Computed values

Within r²SCAN+rVV10, the reaction Mg(C5H5)2(g) → MgC5H5* + C5H5* (dissociative adsorption; MgC5H5 goes to the N atom and C5H5 to the Ga atom) at two top atoms that surface each other across a trough (bare Ga and bare N) on clean GaN (101̄0) (in-plane supercell area 1.32 nm²) (remark: crowded by its periodic images; the saddle covers only a later part of the step) is found to have a Bader atomic charge Q(Ga) of the reacting atom in the transition-state structure of 1.60 e, a Bader atomic charge Q(N) of the reacting atom in the transition-state structure of -1.77 e and a Bader atomic charge Q(Mg) of the reacting atom in the transition-state structure of 1.71 e.

Within r²SCAN+rVV10, the reaction SiH4(g) → SiH3* + H* (dissociative adsorption; SiH3 goes to the As atom and H to the Ga atom) at two bonded surface atoms (bare Ga and bare As) on bare GaAs(111)A-(2×2) (in-plane supercell area 1.66 nm²) is found to have a Bader atomic charge Q(Ga) of the reacting atom in the transition-state structure of 0.78 e, a Bader atomic charge Q(As) of the reacting atom in the transition-state structure of -0.87 e, a Bader atomic charge Q(Si) of the reacting atom in the transition-state structure of 2.37 e and a Bader atomic charge Q(H) of the reacting atom in the transition-state structure of -0.44 e.

The reaction NH2* + H* → NH3(g) (recombinative desorption) at two neighbouring top atoms (Sc-NH2 and Ga-H) on GaN(0001) surface with spectator H adatoms away from the reaction site (fractional H surface coverage 0.75, slab supercell with 1.05 nm² surface area per side) was studied in r²SCAN+rVV10 (remark: the surface rearranged as it relaxed), where its Bader atomic charge Q(Ga) of the reacting atom in the transition-state structure equals 0.97 e, its Bader atomic charge Q(Sc) of the reacting atom in the transition-state structure equals 1.94 e, its Bader atomic charge Q(H) of the reacting atom in the transition-state structure equals 0.08 e and its Bader atomic charge Q(N) of the reacting atom in the transition-state structure equals -1.25 e.

The reaction CH3* + H* → CH4(g) (recombinative desorption) at the two atoms of one dimer (Ga-CH3 and P-H) on otherwise bare GaP(001)(2×4) mixed-dimer surface (in-plane supercell area 2.36 nm²) was studied in r²SCAN+rVV10 (remark: the surface rearranged as it relaxed), where its Bader atomic charge Q(Ga) of the reacting atom in the transition-state structure equals 0.57 e, its Bader atomic charge Q(P) of the reacting atom in the transition-state structure equals -0.77 e, its Bader atomic charge Q(H) of the reacting atom in the transition-state structure equals 0.11 e and its Bader atomic charge Q(C) of the reacting atom in the transition-state structure equals -0.39 e.